Simulation summary

crystal & symmetry & case & theory & remark & result \\
\hline
B1 MgO & - & V_O, total spin moment of 1 μB in the +1 charge state and 0 μB in the 0 charge state & hybrid DFT (HSE06) & such values missed their lab check & emission width at 0 K (electron capture at charge +1) 0.68 eV; emission width at 0 K (hole capture at charge 0) 0.70 eV \\
wurtzite AlN & #186 & V_N–Hf_Al, total spin moment of 1 μB in the +1 charge state and 2 μB in the 0 charge state & DD-r²SCAN & such values missed their lab check & emission width at 0 K (electron capture at charge +1) 0.52 eV; emission width at 0 K (hole capture at charge 0) 0.51 eV \\
beta-Si₃N₄ & - & Oᵢ–P_Si, total spin moment of 1 μB in the 0 charge state and 0 μB in the -1 charge state & hybrid DFT (HSE06) & it has rearranged away from the named sites; such values missed their lab check & emission width at 0 K (electron capture at charge 0) 0.67 eV \\
diamond cubic Si & Fd-3m & As on Si's site next to Pt on Si's site, net spin 0 μB at charge +1 and 1 μB at charge 0 & hybrid DFT (HSE06) & such values missed their lab check & emission width at 0 K (electron capture at charge +1) 0.11 eV; emission width at 0 K (hole capture at charge 0) 0.12 eV \\
corundum (Al₂O₃) & - & La_Al, total spin moment of 1 μB in the +1 charge state and 0 μB in the 0 charge state & hybrid DFT (HSE06) & such values missed their lab check & emission width at 0 K (electron capture at charge +1) 0.82 eV \\
4H-SiC & - & V_Si–P_Si, hk configuration on the Si sublattice, M = 3 μB (q = 0) and 2 μB (q = -1), metastable geometry in the 0 charge state & HISS & such values missed their lab check & emission width at 0 K (electron capture at charge 0) 0.32 eV; emission width at 0 K (hole capture at charge -1) 0.41 eV \\
ordered Hf₀.₅Zr₀.₅O₂ & #7 & N_O, at an O site coordinated by 2 Hf and 2 Zr (mean distance 2.19 Å), magnetic moment 0 μB in charge state +7 and 1 μB in charge state +6, metastable configuration in charge state +6 & DFT (r2SCAN) & it has rearranged away from the named sites; one charge is never the lowest (negative U); an unsure charge correction; a lower structure may be missing; the host also self-traps holes; such values missed their lab check & emission width at 0 K (hole capture at charge +6) 0.54 eV \\
bixbyite In₂O₃ & #206 & Tc_In, In site with O coordination number 6 and average bond distance 2.18 Å, supercell moment 2 μB for charge +2, 3 μB for charge +1, metastable atomic arrangement for charge +2 & DD-r²SCAN & such values missed their lab check & emission width at 0 K (electron capture at charge +2) 0.54 eV \\
rutile (TiO₂) & - & Os_Ti, total spin moment of 2 μB in the 0 charge state and 1 μB in the -1 charge state & hybrid DFT (HSE06) & depends on the cell's size; the host also self-traps holes; such values missed their lab check & emission width at 0 K (hole capture at charge -1) 0.44 eV \\
Ge-I & - & V_Ge–Si_Ge, total spin moment of 1 μB in the -1 charge state and 2 μB in the -2 charge state & DD-r²SCAN & the spin is unsure; the pair isn't bound at some charges; such values missed their lab check & emission width at 0 K (electron capture at charge -1) 0.06 eV; emission width at 0 K (hole capture at charge -2) 0.03 eV \\
rutile SnO₂ & #136 & Pt_Sn, total spin moment of 1 μB in the +1 charge state and 0 μB in the 0 charge state & HISS & such values missed their lab check & emission width at 0 K (electron capture at charge +1) 0.55 eV \\
rhombohedral AlLaO₃ & - & Cr_Al, total spin moment of 2 μB in the +1 charge state and 3 μB in the 0 charge state & hybrid DFT (HSE06) & such values missed their lab check & emission width at 0 K (electron capture at charge +1) 0.56 eV \\
monoclinic HfO₂ & #14 & Hᵢ–Ba_Hf, total spin moment of 1 μB in the -2 charge state and 0 μB in the -3 charge state & DD-r²SCAN & one charge is never the lowest (negative U); the host also self-traps holes; such values missed their lab check & emission width at 0 K (hole capture at charge -3) 0.50 eV \\
monoclinic Ga₂O₃ & - & V_Ga–S_O, with the Ga site 4-coordinated by O (⟨d⟩ = 1.84 Å) and the O site 3-coordinated by Ga (⟨d⟩ = 1.87 Å), net spin moment 0 μ_B at q = +3, 1 μ_B at q = +2 & DD-r²SCAN & it has rearranged away from the named sites; the same atoms are lower as another defect; one charge is never the lowest (negative U); one vibration describes it poorly; the host also self-traps holes; such values missed their lab check & emission width at 0 K (hole capture at charge +2) 0.53 eV \\
zinc-blende SiGe & F-43m & interstitial Cu, an ordered alloy, net spin 0 μB at charge +1 and 1 μB at charge 0 & hybrid DFT (HSE06) & such values missed their lab check & emission width at 0 K (electron capture at charge +1) 0.05 eV; emission width at 0 K (hole capture at charge 0) 0.05 eV \\
monoclinic ZrO2 & P21/c & Ta on Zr's site, net spin 0 μB at charge +1 and 1 μB at charge 0 & DFT (r2SCAN) & the host also self-traps holes; such values missed their lab check & emission width at 0 K (hole capture at charge 0) 0.51 eV \\